Simulation summary

According to PBEsol, ZnO (P3m1) (-2.4% biaxial strain in the (0001) plane) has a lowest ω_opt(Γ) (< 0 if imaginary) of 52.00 cm-1. At the PET-OMat-S (machine-learned potential) level, ordered YScSe₁.₅S₀.₅ (Pm, No. 6) ((001) biaxial strain, ε∥ = -3%, ε⊥ = 0) shows a lowest ω_opt(Γ) (< 0 if imaginary) of 98.14 cm-1. At the MACE-MPA-0 (machine-learned potential) level, ZrCuGe₂ (P4/nmm, No. 129) shows a lowest ω_opt(Γ) (< 0 if imaginary) of 97.84 cm-1. At the PBEsol level, CaRh₂O₆ (P3̄1m, No. 162) shows a lowest ω_opt(Γ) (< 0 if imaginary) of 151.0 cm-1. According to r2SCAN, Cs2RbNi3H9 (R-3m) has a lowest ω_opt(Γ) (< 0 if imaginary) of -468.4 cm-1. According to PET-MAD-S 1.6 (machine-learned potential), Mg3Cd3SeTe5 (P3m1) has a lowest ω_opt(Γ) (< 0 if imaginary) of 16.40 cm-1, a lattice thermal conductivity (κxx + κyy + κzz)/3 at room temperature of 4.209 W/(m·K), a κL (⊥ c, 300 K) of 4.662 W/(m·K), a lattice thermal conductivity κL along c at room temperature of 3.305 W/(m·K) and an average κL at room temperature (isotopically pure) of 4.314 W/(m·K). At the r2SCAN level, LiSrP (P-6m2) (+1.2% biaxial strain in the (11-20) plane) shows a lowest ω_opt(Γ) (< 0 if imaginary) of 121.6 cm-1. According to r2SCAN, Ni3Zn2Al (Cmmm) has a lowest ω_opt(Γ) (< 0 if imaginary) of 134.9 cm-1.